DFT results

When RbLiRhF6 [P312] is calculated with r2SCAN meta-GGA, the energy of formation is -2.41 eV/atom. We ran MACE-MPA-0 (machine-learned potential) on a neutral molybdenum vacancy defect in TaMoS3Se [P-3m1] (36-atom supercell, referenced to the pure elements) (remark: doubtful: it includes the strain energy of another functional's geometry) and found that its defect formation energy is 5.44 eV.